Simulation summary

compound, symmetry, system, method, remark, result
Ag4Pt5, "I4/mmm, #139", -, HSE, -, density of states within about 0.4 eV of the Fermi energy 0.500 states/eV per atom
double perovskite Y2CoMnO6(010) surface, -, film thickness 5.6 Å, GGA-PBEsol, -, work function 4.9 eV
ScAl5N6, "P31m, #157", -, DFT-LDA, -, electron band mass 0.97 m_0
Hf3Co2Cu, "P4/mmm, #123", "Cd_Cu center, 1 out of 4", GGA-PBEsol, -, density of states within about 0.4 eV of the Fermi energy 0.912 states/eV per atom; near-EF spin polarization -2.26 %; net spin magnetisation per cell 1.952 Bohr magnetons; highest spin magnetic moment among all atomic sites 0.471 Bohr magnetons
magnesium metasilicate, "Imm2, #44", "neutral Va_O center (site 4 of 4), 30-atom simulation cell, with respect to the elemental phases", r²SCAN, -, formation energy 6.7 eV
TaPd2Cu, I4/mmm, "(100) surface, 5.8 Å film", r2SCAN+SOC, -, work function 4.8 eV
CaRhN(110) surface, "P4/mmm, #123", film thickness 10.1 Å, r2SCAN+SOC, -, surface energy σ 0.8 J/m²
BaAuGa2, -, "(11-20) slab, thickness ≈ 9 Å, indices referred to the ordered cell, Cd substituted for the outermost Ga", DFT-LDA, -, density of states within about 0.2 eV of the Fermi energy 0.618 states/eV per atom
Ti8C3N2, C2/m, "neutral Ti vacancy (next to 2 C and 1 N), 26-atom cell", MS1, -, density of states within about 0.4 eV of the Fermi energy 0.469 states/eV per atom
Sr5CaNi3Si9, "Amm2, #38", -, GGA-PBEsol, -, density of states within about 0.4 eV of the Fermi energy 0.360 states/eV per atom; formation energy referenced to the P-62m phases of Ca2NiSi3 and Sr2NiSi3 -6.113 meV/atom
InGaAl4Sb6, P1, "neutral Sb vacancy (site 5 of 6), 24-atom cell", DD-RSH-CAM, doubtful, net spin magnetisation per cell 0.000 Bohr magnetons; highest spin magnetic moment among all atomic sites 0.000 Bohr magnetons
platinum(II) sulfide, "P42/m, #84", "W_Pt center (site 3 of 3), 1 out of 16", GGA-PBEsol, "doubtful: the moment doesn't fit the electron count, so bands are partly filled on this k-mesh", net spin magnetisation per cell 3.628 Bohr magnetons; highest spin magnetic moment among all atomic sites 1.693 Bohr magnetons
Cs2HgSnTe4, "I-42m, #121", -, HSE, -, electron band mass 0.36 m_0
BaIr2In5(100) surface, "Immm, #71", film thickness 10.9 Å, HSE, doubtful: it includes the strain energy of another functional's geometry, surface energy σ 0.9 J/m²
SrNi4Ga2, "I4/mcm, #140", -, GGA-PBEsol, -, mean atomic volume 15 Å³ per atom
CdHgTe2, -, "Zn_Hg center in a sheet, 1 out of 8", HSEsol, -, electron affinity χ 3.7 eV